DFT results

At the WC level, AgCu2Al4 [Cmmm] (lattice parameters set to RhCu2Al4 values) shows an electronic density of states near the Fermi level (within about 0.2 eV) of 0.275 states/eV per atom. At the DFT (PBEsol) level, indium antimonate [Cmmm] shows an atomic volume of 12.4 A^3/atom. According to DFT (r2SCAN), Ca3CdNb2O9 [P-3m1] has an E_form of -2.79 eV/atom. According to hybrid DFT (HSE06), Cu3SbTe4 [I-42m] (+2% (001) biaxial strain) has an electronic density of states near the Fermi level (within about 0.2 eV) of 0.117 states/eV per atom. At the DFT (r2SCAN) level, RuGaCl6 [R-3] shows a maximum atom-resolved spin moment of 0.754 μB. According to HSE12s, elemental phosphorus [R-3m] (initialized in the R-3m phase) has an electronic density of states near the Fermi level (within about 0.2 eV) of 0.100 states/eV per atom. According to DFT (PBEsol), Al7N2P5 [I-4m2] has an atomic volume of 16.9 A^3/atom. According to rev-vdW-DF2, Hf3Zr3Ru4Ir2 [P4/mmm] has an electronic density of states near the Fermi level (within about 0.4 eV) of 0.607 states/eV per atom.